LAK ΔSCF on r²SCAN geometries predicts that an O atom (of a hydroxyl; neighbours In at 2.16 Å (which has 5 O), In at 2.36 Å (7 O), In at 2.47 Å (6 O); H at 0.979 Å; 0.98 Å from the defect) at interstitial H (charge +1; as a hydroxyl; nearest metals In at 2.7 Å, In at 2.7 Å, In at 2.8 Å, In at 2.9 Å and In at 3.0 Å) in a-InGaO (In:Ga = 3:1) (remark: a learned potential made the glass; includes a lasting rearrangement of the glass; without the cell's charged background, about 0.2 eV higher per unit of positive charge) has an O 1s core-level binding energy shift relative to the O average in the defect-free film of 1.48 eV.
PBEsol ΔSCF on r²SCAN+rVV10 geometries predicts that a surface O atom (bonded to 2 La, and to Si of the adsorbate; accepting an H bond from O; level with the adsorbate-free surface's top heavy atom) beside the adsorbed product of the step O-H* + SiH3(NiPr2) → O-SiH3* + HNiPr2 on hydroxylated hexagonal La$_2$O$_3$(0001) (10.0 OH/nm²) (coverage 0.83 per nm²) (remark: its lab check passed, but had no case like this; one of several forms of this termination; the surface is metastable, as it has a lower form; the substrate's O line converged slowly; the product may have lower forms; a little less sure, as it converged slowly) has a ΔE$_B$(O 1s) relative to the substrate line of 1.94 eV.